Within RPBE on r2SCAN geometries, a recoiling O atom in InGaZnO4 (layered, Ga/Zn-ordered structure, axes b < a < c, bonded to 1 Ga and 3 In, 182-atom cell at 0 K, kicked about 3° off [100], 62° from pointing at a bonded neighbour, on a line that passes 0.9 Å from the In atom 3.9 Å ahead, one trajectory after a recoil of 14.3 eV) (remark: not checked against measurements; may depend on the k-points and the cell's size) is found to have a stored energy of the relaxed damage of 5.88 eV.